Formula; Case; Functional; Remark; ⟨d⟩ of the stretching bonds [Å]
amorphous SiO2 with 4.1 OH per nm²; "band of the antisymmetric C-H stretch of CH3 bonded to N (the lower in wavenumber of 2 such; 2 modes per cell) at the reacting site before the step O-H* + (O)2Hf(C5H5)(NMe2)* → (O)3Hf(C5H5)* + HNMe2 (earlier: HfCp(NMe2)3 binds at O-H and loses NMe2 as HNMe2, then the grafted group loses NMe2 as HNMe2 to another O-H), 1.5 nm² cell"; rev-vdW-DF2; one small patch, and a learned potential made the glass; 1.108